Simulation summary

Calculations on Pd3MgH [Pm-3m, No. 221] with r2SCAN yield a mean Bader charge (Mg) of 1.61 e, a mean Bader charge (Pd) of -0.51 e and a mean Bader charge (H) of -0.09 e.
With r2SCAN, we obtain for RuSrSbO6 [P312, No. 149] a mean Bader charge (Sr) of 1.71 e, a mean Bader charge (Ru) of 2.14 e, a mean Bader charge (Sb) of 3.02 e and a mean Bader charge (O) of -1.15 e.
With r2SCAN, we obtain for AlAg2Ca2 [C2/m, No. 12] a mean Bader charge (Ca) of 1.36 e, a mean Bader charge (Ag) of -1.62 e and a mean Bader charge (Al) of 0.52 e.
With r2SCAN+rVV10, we obtain for Rb2PbSnCl6 [P21/c] a mean Bader charge (Rb) of 0.87 e, a mean Bader charge (Pb) of 1.31 e, a mean Bader charge (Sn) of 1.35 e and a mean Bader charge (Cl) of -0.74 e.
With r2SCAN, we obtain for RhNi2La [R-3m, No. 166] a mean Bader charge (La) of 1.31 e, a mean Bader charge (Ni) of -0.32 e and a mean Bader charge (Rh) of -0.66 e.
Calculations on Ni4HfSc2Ge4 [Immm, No. 71] with r2SCAN yield a mean Bader charge (Sc) of 1.57 e, a mean Bader charge (Hf) of 1.63 e, a mean Bader charge (Ni) of -0.40 e and a mean Bader charge (Ge) of -0.80 e.
With r2SCAN, we obtain for ScPt4Al3 [R-3m] a mean Bader charge (Sc) of 1.72 e, a mean Bader charge (Pt) of -2.03 e and a mean Bader charge (Al) of 2.13 e.
With r2SCAN, we obtain for ordered Sr0.25Ca0.75Zn [P4/mmm, No. 123] a mean Bader charge (Sr) of 1.22 e, a mean Bader charge (Ca) of 1.29 e and a mean Bader charge (Zn) of -1.27 e.
With r2SCAN, we obtain for Al9Pt2Y3 [Immm, No. 71] a mean Bader charge (Y) of 1.57 e, a mean Bader charge (Pt) of -4.22 e and a mean Bader charge (Al) of 0.41 e.
Calculations on NbAsSe5 [P21/m] with r2SCAN+rVV10 yield a mean Bader charge (Nb) of 1.65 e, a mean Bader charge (As) of 0.64 e and a mean Bader charge (Se) of -0.46 e.
Calculations on Ni3Ti-type Pt3Ti with r2SCAN yield a mean Bader charge (Ti) of 1.71 e and a mean Bader charge (Pt) of -0.57 e.
Calculations on gillespite I (FeBaSi4O10) with r2SCAN+U yield a mean Bader charge (Ba) of 1.69 e, a mean Bader charge (Fe) of 1.47 e, a mean Bader charge (Si) of 3.35 e and a mean Bader charge (O) of -1.66 e.
Calculations on GaScCa2S5 [Cmc21, No. 36] with r2SCAN yield a mean Bader charge (Ca) of 1.55 e, a mean Bader charge (Sc) of 1.87 e, a mean Bader charge (Ga) of 1.29 e and a mean Bader charge (S) of -1.25 e.
Calculations on BeAg2GeO4 [I-4, No. 82] with r2SCAN yield a mean Bader charge (Ag) of 0.63 e, a mean Bader charge (Be) of 1.77 e, a mean Bader charge (Ge) of 2.45 e and a mean Bader charge (O) of -1.37 e.
Calculations on In8RuLa2 [P4/mmm, No. 123] with r2SCAN yield a mean Bader charge (La) of 1.23 e, a mean Bader charge (Ru) of -0.90 e and a mean Bader charge (In) of -0.20 e.
With r2SCAN, we obtain for TaRbTeO6 [Imma, No. 74] a mean Bader charge (Rb) of 0.92 e, a mean Bader charge (Ta) of 3.08 e, a mean Bader charge (Te) of 3.54 e and a mean Bader charge (O) of -1.26 e.